compound  space group  system  functional  remark  result
carbon interstitial (C_i) in the vicinity of the SiO₂–4H-SiC(112̄0) interface  -  host: amorphous SiO₂, depth from interface 2: 2.5 Å, coordination at charge +2: 2 O + 1 Si, at charge -2: 2 O + 1 Si  HSE06  one site in one model; the defect moves or rebonds away from this site  net spin moment (charge state +1) 1 μB; length of the C atom's shortest bond, to O (charge state +1) 1.189 Å; intrinsic atomic orbital (IAO) charge of the C atom (charge state +1) 0.33 e; largest Hirshfeld spin of one atom, on C (charge state +1) 0.59 μB
wurtzite ZnS with Cd on 41.7% of the cation sites  -  stress-free, one quasi-random Zn28Cd20S48 cell  r2SCAN+rVV10  not checked against measurements  electromechanical coupling kt² 1.2 %
α-cristobalite SiO₂(101) with a single-silanol density of 4.9 nm⁻²  -  band of the C-H stretch of CH bonded to two C and Hf (10 modes per cell) at the reacting site after the step O-H* + HfCp2Me2 → O-Hf(C5H5)2Me* + CH4, simulation cell of 1.6 nm²  r2SCAN+rVV10  not checked against measurements; the product may have lower forms  infrared intensity (per cell, field normal to the surface) 3.8 km/mol
In-Zn-O in the amorphous phase (In:Zn at. ratio 1:1)  -  Zn atom (bonded to 4 O and 1 H; to 4 O without the defect; 2.09 Å from the defect) at an O vacancy with one H 2.3 Å away (charge -1; as H on metal; the missing O was bonded to 1 In and 3 Zn; the metals nearest to the vacant site are In at 1.5 Å, Zn at 1.7 Å, Zn at 1.9 Å, Zn at 2.4 Å and Zn at 3.4 Å)  HSE06 on r2SCAN geometries  such values missed their lab check; a learned potential made the glass; it may ionize in a larger cell; metals trap two of the electrons, and in HSE06 such forms are almost never as stable as charge +1  quadrupole coupling C_Q of ⁶⁷Zn 17.5 MHz
4H-SiC  P63mc  P on C's site next to interstitial C, on the quasi-cubic site of C, net spin 1 μB at charge +2 and 0 μB at charge +1, in a metastable form at charge +1  HSE06  the pair isn't bound at some charges; such energies were too low in their lab check  vertical emission energy if radiative (electron capture at charge +2) 1.50 eV; vertical photoionization energy (electron release from charge +1) 2.57 eV; vertical emission energy if radiative (hole capture at charge +1) 0.57 eV; vertical photoionization energy (hole release from charge +2) 1.64 eV
*CH₃O → *CH₃ + *O on the Co/Si-terminated CoSi₂(110) facet  -  -  r2SCAN+rVV10//rev-vdW-DF2  not checked against measurements  reaction energy (each species adsorbed separately) -1.09 eV
a free-standing (110) film of 6 cation layers cut from rutile (P42/mnm) TiO2  -  2×1 cell, bare, doped with 2 Dy for Ti and 1 O vacancy per 38 Å² cell, dopants in the middle layers  one-shot HSE06 on r2SCAN+rVV10 orbitals and geometries  not checked against measurements; one-shot gaps come out too wide in this compound; the k-mesh can miss a band edge; 4f levels left out  electron affinity (face with the higher vacuum level) 4.95 eV; electron affinity (face with the lower vacuum level) 4.27 eV; calculated band gap (counting any surface states) 3.55 eV
interstitial H near the Si(001)/Al₂O₃ interface  -  6.3 Å into the amorphous Al2O3 from interface 1, the upper (001) face of Si against Al2O3, bonded to 1 O at charge +1, bonded to 2 Al at charge -1  r²SCAN  one site in one model; one charge is only metastable; includes a wider rearrangement of the stack; not converged with the cell's size; its depth differs with its charge; the same calculation in HSE06 missed its lab check  transition level above valence band of Si (+1/-1) 0.86 eV
amorphous In-Zn oxide (In:Zn = 5:1)  -  O atom (bonded to 4 In; 2.80 Å from the defect) at an O vacancy holding one H (charge +1; as H on metal; the missing O was bonded to 2 In and 1 Zn; nearest metals Zn at 1.9 Å, In at 2.2 Å, In at 2.5 Å, Zn at 3.2 Å and In at 3.2 Å)  r²SCAN  not checked against measurements; a learned potential made the glass; without the cell's charged background, about 0.2 eV higher per unit of positive charge; with the core hole its sign may differ  initial-state O 1s binding-energy shift (relative to its element's mean in the defect-free film) 0.16 eV; initial-state O 1s binding-energy shift (relative to the same atom without the defect) 0.15 eV
TiO₂(001) (anatase, hydroxylated, terminal OH at 4.7 nm⁻²)  -  surface Ti atom (bonded to 6 O; 1.5 Å below the adsorbate-free surface's top heavy atom) beside intact adsorbed MoF6, 0.78 nm⁻² coverage  r2SCAN ΔSCF on r2SCAN+rVV10 geometries  its lab check passed, but had no case like this; the real surface's full reconstruction is left out; its calibration, in a metal, may not carry over; at best metastable, as a reacted form is lower; less sure for a transition metal in a compound  core-level Ti 2p3/2 binding energy (from the vacuum level of the adsorbate-free surface, calibrated to one measured line) 463.47 eV
ordinary Si-Si bond with an additional fluorine atom close to the interface between SiO₂ and fully relaxed Si₀.₂₅Ge₀.₇₅(001)  -  0.7 Å from interface 2 on the Si₀.₂₅Ge₀.₇₅ side  HSE06  one site in one model; the passivant doesn't stay bonded at the defect; the defect moves or rebonds away from this site; not checked against measurements  passivation reaction energy (negative if exothermic) exchanging atoms with F2 molecules (Fermi level at mid-gap of Si0.25Ge0.75) -3.26 eV; passivation reaction energy (negative if exothermic) from HF, releasing 1/2 H2 (Fermi level at mid-gap of Si0.25Ge0.75) -0.36 eV
pristine Si₀.₅Ge₀.₅(100) with buckled dimers in a p(2×2) arrangement  -  O atom (bonded to O, and to Ge of the surface) of intact adsorbed O3, 0.82 nm⁻² coverage  PBEsol ΔSCF on r2SCAN+rVV10 geometries  one random arrangement of the alloy; at best metastable, as a reacted form is lower; less sure, as electrons probably drifted into a level that the hole pulls down  core-level O 1s binding energy (from the vacuum level of the adsorbate-free surface, calibrated to one measured line) 536.76 eV
HfZrO4  Pc  W on Hf's site next to interstitial H, polar orthorhombic phase, Hf and Zr in alternate (001) planes, charge -1, spin 1, about C1 symmetry, nucleus: H with 1 W at 1.70 Å and 1 Zr at 2.03 Å, part of the defect, 1.7 Å from the atom with the most spin  HSE06  -  isotropic ¹H hyperfine coupling a -35.3 MHz; axial ¹H hyperfine coupling b (A∥ = a + 2b) 10.2 MHz; net spin on the atom (in its Voronoi cell) 0.073 electrons; net s spin on the atom (in its PAW sphere) -0.018 electrons; net p spin on the atom (in its PAW sphere) 0.003 electrons
cobalt (Co)  P6₃/mmc  point defect Sᵢ, ferromagnetic, energetically preferred site, S with 7 Co neighbors  RPBE  -  vibrational energy ħω of S in the fixed host (lowest of three modes) 37 meV; vibrational energy ħω of S in the fixed host (middle of three modes) 53 meV; vibrational energy ħω of S in the fixed host (highest of three modes) 57 meV
the reaction IrF6* → IrF5* + F* on Ir(211) precovered with 7.3 NH per nm²  -  1.09 nm² cell  harmonic transition-state theory on RPBE//rev-vdW-DF2  the layer rearranges into a higher form than its reference, and a lower one may exist; may be too fast, as any rise to the separated fragments isn't counted  log10 of the reaction probability per collision from the gas (300 °C, if the layer doesn't block it) 0.0
molybdenum mononitride (MoN)  Pnma  gold diffusing by the vacancy mechanism, substituting for Mo, with an Mo vacancy partner, cell setting b < c < a, rich conditions bounded by the elemental phases or by spontaneous vacancy formation, other compounds neglected  r²SCAN  this method missed its lab check; the perfect host can distort, which makes this less sure; a structure wasn't relaxed in its final electronic state; diffusion in real samples may be far faster  activation energy of diffusion with equilibrium vacancies (Mo-rich) 3.10 eV; activation energy of diffusion with equilibrium vacancies (N-rich) 2.08 eV